DFT results

trigonal V4Sn2CN (P-3m1, trigonal) / r²SCAN / volume per atom: 13.6 Å³/atom
trigonal RbLiReBr6 (P-31c, trigonal) / r2SCAN+rVV10 / E(VB) − E(VB−1) in the spin channel of the valence-band maximum: 0.00 eV
monoclinic Cs2BaCu2Cl6 (C2/m, monoclinic) / r2SCAN+rVV10 / energy separation between the two highest valence bands: 0.00 eV
C14H18Ag2I4N2 (P-1) / r2SCAN+rVV10 / shear modulus: 4.1 GPa / elastic modulus: 11.2 GPa / transverse contraction ratio: 0.36 / ρ: 2.97 g/cc / bulk modulus of elasticity: 12.7 GPa / elastic anisotropy index Aᵁ: 5.2
orthorhombic AlNbO4 (Pnc2, orthorhombic) / r²SCAN / hole effective mass along c: 0.99 m_0 / a-axis hole effective mass: 3.9 m_0 / hole effective mass along b: 8.9 m_0
hexagonal Zr4BiSbAs2 (P-6m2, hexagonal) / r²SCAN / shear modulus: 61.5 GPa / elastic modulus: 156 GPa / transverse contraction ratio: 0.26 / ρ: 7.71 g/cc / bulk modulus of elasticity: 109 GPa / elastic anisotropy index Aᵁ: 0.94
monoclinic Na2Cd2Se2S (C2/m, monoclinic) / HSE06 / computed minimum vertical gap between the valence and conduction bands: 2.20 eV / computed energy gap including spin-orbit interaction: 2.14 eV
tetragonal Ba2EuReO6 (I4/m, tetragonal) / r²SCAN / magnetisation μ_0M: 0.61 T / spin polarization of the density of states at the Fermi level: 100 %
monoclinic (N2H6)(HPO3F)2 (C2/c, monoclinic) / r2SCAN+rVV10 / energy above the convex hull: 63 meV/atom / cohesive energy per atom: 4.15 eV per atom / ρ: 2.03 g/cc
trigonal MgAl2O4 (P3m1, trigonal) / r²SCAN / compression modulus: 199 GPa [experimental value: MgAl2O4 (spinel, Fd-3m): bulk modulus 195 GPa (isothermal)]
monoclinic Ag5F8 (C2/m, monoclinic) / r²SCAN / n(Ag 4d) per atom summed over filled states: 9.5 / mean energy of the filled silver 4d states measured from the Fermi level: -2.29 eV / n(F 2p) per atom summed over filled states: 5.7 / mean energy of the filled fluorine 2p states measured from the Fermi level: -3.93 eV
tetragonal La8RuIr5 (I-4, tetragonal) / r²SCAN / Bader volume averaged over La sites: 22.3 Å³ / Bader volume averaged over Ru sites: 29.1 Å³ / Bader volume averaged over Ir sites: 30.8 Å³